{"compound": "rhombohedral Nb3C2", "space_group": "R-3c", "system": "(0001) slab, 7.5 Å film", "method": "r2SCAN", "theoretical electronic band gap [eV]": 0.00}
{"compound": "orthorhombic Pd5CuSn2", "space_group": "Pbam", "system": "neutral Cu vacancy, 32-atom cell", "method": "HSE06", "density of states N(E) averaged over approximately E_F ± 0.4 eV [states/eV per atom]": 0.271}